DFT results

Sc2AlGaN4 (space group C2/m), +2.4% biaxial strain in the (001) plane, other dimensions held by GGA-PBEsol (remark: without LO-TO splitting) → ω_max(Γ) 624 cm⁻¹
Ga2 Mg1 Ti1 (space group No. 123), ε = +1.6% along [001], all other strain components zero by mTASK → DOS near EF (about ±0.2 eV) 0.328 states/eV per atom, mean Fermi speed 5.866 10⁵ m/s
Al4 Ga3 Sr2 Zn1 (space group No. 115) by GGA-PBEsol → bulk resistivity at room temperature 22.7 μΩ·cm
Ag2 Ca3 (space group No. 164) by optPBE-vdW → average volume per atom 30.2 Å³ per atom
Be1 Se4 Te1 Zn4 (space group No. 8) by GGA-PBEsol → conduction-band effective mass 0.12 m0
Ag1 Br3 I2 Tl4 (space group No. 12), keeping the Tl4InBr3I2 lattice by r²SCAN → ε∞ (isotropic average) 4.577, static refractive index n(0) averaged over directions 2.139
Ga4AlP5 (space group I-4) by GFN1-xTB (tight binding) → C44 47.21 GPa, Poisson's ratio (Voigt–Reuss–Hill average) 0.272, empirical-model Hv 5.626 GPa, polycrystalline longitudinal sound velocity 5.885 km/s, vt (polycrystal) 3.293 km/s, θD from elastic constants 387.9 K
Mg2 Mn2 Se1 Te3 (space group No. 115), keeping the Mg2Zn2SeTe3 lattice by r²SCANh → computed band gap 1.94 eV
In1 N2 Sc1 (space group No. 115), uniaxial strain ε = -1.5% along [001] by r²SCAN → strain energy per atom 0.753 meV/atom, stress along the uniaxial loading direction (positive for tension) -1.019 GPa
TaN (space group Cmcm) by HSE → computed band gap 0.00 eV [observed: TaN (ε, hexagonal B35): band gap = 0 eV (a metal, no gap)]
Pb4 S5 Zn1 (space group No. 79), keeping the Pb4CdS5 lattice by mTASK → computed band gap 2.24 eV
C1 Si5 (space group No. 156), keeping the Ge5C lattice by HSE12s → computed band gap 0.00 eV